DFT results

We ran r2SCAN on the interface between NbAu2 and In2AsP(001) and found that its interface energy is 0.90 J/m^2.